Computed values

oxygen interstitial in a-InGaZnO₄, at a site where it rests at charge 0 as a peroxide ion, with O bonded to In at 2.22 Å, and O bonded to Ga at 1.92 Å, Ga at 2.08 Å, In at 2.39 Å by HISS (remark: a learned potential made the glass; not checked against measurements, and a related check on crystals missed; one site in one model; includes a lasting rearrangement of the glass) => Ec − ε(0/2−) 1.63 eV, ε(0/2−) − Ev 1.92 eV